Simulation summary

Task: estimate the r²SCAN+rVV10 result for the reaction O-H* + RuO4 → O-RuO3(OH)* at a full inhibitor layer of butanoic acid (bound by nPrCOOH + OH* → C4H7O2* + H2O; 3.4 per nm²) on a-SiO$_{2}$ with a surface OH coverage of 4.1 per nm² (1.45 nm² cell) (remark: an unconfirmed saddle; one patch of a glass that a learned potential made; the slab has a lower form).
Answer: shorter of the two reacting H-O distances at the TS 1.10 angstrom, longer of the two reacting H-O distances at the TS 1.35 angstrom and reacting Ru···O separation at the transition state 2.32 angstrom